formula  symmetry  theory  result
MgCuP  Pnma  DFT (r2SCAN)  m$_h$* (∥ b) 0.14 m_0; hole effective mass along the c axis 1.9 m_0; a-axis hole effective mass 3.0 m_0
monoclinic CaAu$_2$GeSe$_2$S$_2$  C2, monoclinic  r2SCAN+rVV10  m$_h$* (∥ b) 0.39 m_0; hole effective mass m$_h$* at 7° from the (100) normal 0.52 m_0; effective mass of holes at 7° to the c-axis 2.1 m_0